DFT results

Q: What does r²SCAN+U with the gap of HSE06, with independent particles give for Ba₃FeMoO₇ in I4mm (gap: HSE06, wavelength: 288, period: 100, width: 30, height: 150)?
A: The film's refractive index n at 288 nm is 2.72 and the film's extinction coefficient k at 288 nm is 0.89.